DFT results

When a ReCr2O6(101) slab (#136) (8.0 Å thick layer) is calculated with DFT-HSE06, the electron affinity is 3.76 eV.
We ran r2SCAN+D3(BJ)-ATM on a neutral W vacancy (site 1 of 2) in Ta5W2VC8 (#8) (48-atom simulation cell) (remark: doubtful: the average over energy may be far from the value at the Fermi level itself, and can even change the other way) and found that its density of states within about 0.4 eV of the Fermi level is 0.324 states/eV per atom.
When Se incorporated on the S sublattice (site 7 of 10) in Ta3NbMoS10 (#8) (1-in-30 replacement) is calculated with optB88-vdW (remark: doubtful: it includes the strain energy of another functional's geometry), the substitution energy is 0.74 eV.
We ran r2SCAN+rVV10 on a neutral Al vacancy (next to 9 Al and 2 Mn) in MnCoAl12 (#38) (28-atom simulation cell) and found that its density of states within about 0.4 eV of the Fermi level is 0.346 states/eV per atom.
We ran DFT (LDA) on BaSnOsO6 (C2) and found that its density of states within about 0.4 eV of the Fermi level is 0.666 states/eV per atom.
We ran r2SCAN+rVV10 on Sc2IrCo (#225) and found that its density of states within about 0.4 eV of the Fermi level is 0.376 states/eV per atom, its spin polarisation near the Fermi level is -5.46 % and its largest spin moment on one atom is 1.256 μB.
We ran optB88-vdW on ordered Ge0.75Si0.25C (#6) and found that its density of states within about 0.4 eV of the Fermi level is 0.234 states/eV per atom.
Experiment gives Sb2OS2 (kermesite, P-1) a refractive index of 2.75 (at 589 nm, anisotropic crystal). We ran HSE06+D3(BJ) on Sb2OS2 (antimony oxysulfide) (#129) and found that its onset of strong absorption (10 per μm) is 0.946 eV, its reflectance at 589 nm is 54.05 %, its refractive index at 589 nm is 3.922, its extinction coefficient at 589 nm is 3.149, its refractive index at 193 nm is 1.403 and its extinction coefficient at 193 nm is 2.519.
We ran DFT-HSE06 on a neutral In-on-Mg antisite in SrMg2In9 (P4/mmm) (24-atom cell, from the pure elements) (remark: doubtful: it includes the strain energy of another functional's geometry) and found that its formation energy is 0.29 eV.
When ZrCoCuSi2 (F222) is calculated with DFT-PBEsol, the density of states within about 0.4 eV of the Fermi level is 0.653 states/eV per atom.
When LiNbO3-type zinc metagermanate is calculated with evGW0@r2SCAN, the computed widest gap near the Fermi level is 4.172 eV and the computed gap between filled and empty levels is 4.172 eV.
We ran DFT (LDA) on Bi incorporated on the Pb sublattice (7-fold site) in Pb3Zr2TiO9 (#8) (1-in-9 replacement) (remark: doubtful: the moment doesn't fit the electron count, so bands are partly filled on this k-mesh) and found that its computed widest gap near the Fermi level is 2.375 eV and its computed gap between filled and empty levels is 0.000 eV.
When Zr3Te (#123) is calculated with DFT-HSE06, the density of states within about 0.2 eV of the Fermi level is 0.595 states/eV per atom and the mean Fermi velocity is 4.629 10⁵ m/s.
When a sheet of RuI3 (ruthenium triiodide) (#162) (thickness 1 layer) is calculated with r2SCAN+D3(BJ), the net magnetic moment is 0.25 μB per atom.
We ran DFT (LDA) on Zn3TeS2 (#36) (remark: doubtful: it includes the strain energy of another functional's geometry) and found that its energy of mixing from ZnTe and ZnS in the P63mc structure is 29.02 meV/atom.
When Cl incorporated on the Te sublattice (next to 2 Sb and 1 Sc) in ScSbSe2Te (#1) (1-in-6 replacement) is calculated with HSE06+D3(BJ), the computed gap between filled and empty levels is 0.000 eV.
We ran DFT (LDA) on a neutral Sc vacancy (8-fold site) in Sc4AgZnGa2 (#166) (32-atom simulation cell) and found that its density of states within about 0.4 eV of the Fermi level is 0.763 states/eV per atom.
When a neutral Ge vacancy (next to 2 Ge and 8 Ti) in Ti4WGe3 (#15) (32-atom simulation cell) is calculated with DFT-r2SCAN, the density of states within about 0.4 eV of the Fermi level is 0.801 states/eV per atom.
When a neutral S vacancy in Zr2PdS4 (#141) (28-site supercell, all Δμ = 0 relative to the elemental phases) is calculated with DFT (LDA) (remark: doubtful: it includes the strain energy of another functional's geometry), the formation energy is 4.23 eV.
When neutral antisite Sb on the In sublattice in InAlPSb (#156) (36-atom simulation cell) is calculated with DFT-r2SCAN, the density of states within about 0.4 eV of the Fermi level is 0.095 states/eV per atom.
When Hf incorporated on the Ni sublattice (14-fold site) in Ti3Ni4 (#148) (1-in-16 replacement) is calculated with r2SCAN+SOC, the density of states within about 0.4 eV of the Fermi level is 0.976 states/eV per atom.
When neutral antisite Sb on the As sublattice (site 1 of 2) in In3PAsSb (#25) (24-atom simulation cell) is calculated with TM, the computed gap between filled and empty levels is 0.071 eV.
We ran mBEEF on a Pb3Sn3SeTe5(110) slab (#10) (11.6 Å thick layer) and found that its ionization potential is 4.62 eV.
We ran DFT (LDA) on a Sr4ZnIn3(110) slab (#123) (13.9 Å thick layer) and found that its computed band gap is 0.00 eV.